ScCeS3 (Pnma), at 300 K; r2SCAN; lattice thermal conductivity 2.3 W/(m K); isotopically pure lattice thermal conductivity 2.3 W/(m K); lattice thermal conductivity in 100 nm grains 1.7 W/(m K); lattice thermal diffusivity 1.3 mm²/s; isochoric heat capacity 1.69 MJ/(m³ K); heat capacity weighted anharmonic linewidth percent of frequency 2.1
PtS (P42/m), at 300 K; r2SCAN; lattice thermal conductivity 32 W/(m K); isotopically pure lattice thermal conductivity 35 W/(m K); lattice thermal conductivity in 100 nm grains 13 W/(m K); lattice thermal diffusivity 15 mm²/s; isochoric heat capacity 2.10 MJ/(m³ K); heat capacity weighted anharmonic linewidth percent of frequency 0.15
ZrCaGeO5 (P-1), at 300 K; r2SCAN; lattice thermal conductivity 2.8 W/(m K); isotopically pure lattice thermal conductivity 2.8 W/(m K); lattice thermal conductivity in 100 nm grains 2.4 W/(m K); lattice thermal diffusivity 1.2 mm²/s; isochoric heat capacity 2.37 MJ/(m³ K); heat capacity weighted anharmonic linewidth percent of frequency 3.5
NaSi (C2/c), at 300 K; r2SCAN; lattice thermal conductivity (a) 0.74 W/(m K); lattice thermal conductivity (b) 0.57 W/(m K); lattice thermal conductivity (c) 0.73 W/(m K)
AlGaInSb3 (Imm2), at 300 K; r2SCAN+rVV10; lattice thermal conductivity (a) 16 W/(m K); lattice thermal conductivity (b) 17 W/(m K); lattice thermal conductivity (c) 10 W/(m K)
AlLaO3 (Cmcm), at 600 K; r2SCAN; lattice thermal conductivity (a) 1.9 W/(m K); lattice thermal conductivity (b) 2.0 W/(m K); lattice thermal conductivity (c) 2.7 W/(m K)
GaTeS3 (P21/c), at 300 K; r2SCAN+rVV10; lattice thermal conductivity 0.92 W/(m K); isotopically pure lattice thermal conductivity 0.93 W/(m K); lattice thermal conductivity in 100 nm grains 0.78 W/(m K); lattice thermal diffusivity 0.61 mm²/s; isochoric heat capacity 1.50 MJ/(m³ K); heat capacity weighted anharmonic linewidth percent of frequency 2.2
chalcopyrite AlGaN2, at 300 K; r2SCAN; lattice thermal conductivity 100 W/(m K); isotopically pure lattice thermal conductivity 110 W/(m K); lattice thermal conductivity in 100 nm grains 27 W/(m K); lattice thermal diffusivity 41 mm²/s; isochoric heat capacity 2.47 MJ/(m³ K); heat capacity weighted anharmonic linewidth percent of frequency 0.31
γ-CaSO4 (P6422), at 600 K; r2SCAN; lattice thermal conductivity (a) 1.3 W/(m K); lattice thermal conductivity (b) 1.3 W/(m K); lattice thermal conductivity (c) 1.9 W/(m K)
WGd2O6 (P2/c), at 300 K; r2SCAN; lattice thermal conductivity (a) 3.7 W/(m K); lattice thermal conductivity (b) 5.1 W/(m K); lattice thermal conductivity (c) 3.9 W/(m K)
monoclinic MnBiO3 (C2/c), at 300 K; r2SCAN+U; lattice thermal conductivity 2.4 W/(m K); isotopically pure lattice thermal conductivity 2.4 W/(m K); lattice thermal conductivity in 100 nm grains 2.0 W/(m K); lattice thermal diffusivity 0.88 mm²/s; isochoric heat capacity 2.73 MJ/(m³ K); heat capacity weighted anharmonic linewidth percent of frequency 3.7
CoGe (Pnma), at 600 K; r2SCAN; lattice thermal conductivity 7.8 W/(m K); isotopically pure lattice thermal conductivity 8.0 W/(m K); lattice thermal conductivity in 100 nm grains 6.1 W/(m K); lattice thermal diffusivity 2.5 mm²/s; isochoric heat capacity 3.10 MJ/(m³ K); heat capacity weighted anharmonic linewidth percent of frequency 1.2
BiLu3O3 (C2/m), at 300 K; r2SCAN; lattice thermal conductivity (a) 1.2 W/(m K); lattice thermal conductivity (b) 1.7 W/(m K); lattice thermal conductivity (c) 1.0 W/(m K)
InZnAsSe (R3m), at 600 K; r2SCAN+rVV10; lattice thermal conductivity (a) 4.2 W/(m K); lattice thermal conductivity (b) 4.2 W/(m K); lattice thermal conductivity (c) 4.5 W/(m K)
Hf2Se3S (Pmn21), at 300 K; r2SCAN+rVV10; lattice thermal conductivity 7.4 W/(m K); isotopically pure lattice thermal conductivity 7.4 W/(m K); lattice thermal conductivity in 100 nm grains 4.1 W/(m K); lattice thermal diffusivity 4.7 mm²/s; isochoric heat capacity 1.57 MJ/(m³ K); heat capacity weighted anharmonic linewidth percent of frequency 2.5
MgAs2F12 (P-1), at 300 K; r2SCAN+rVV10; lattice thermal conductivity 1.8 W/(m K); isotopically pure lattice thermal conductivity 1.8 W/(m K); lattice thermal conductivity in 100 nm grains 1.6 W/(m K); lattice thermal diffusivity 0.67 mm²/s; isochoric heat capacity 2.70 MJ/(m³ K); heat capacity weighted anharmonic linewidth percent of frequency 2.9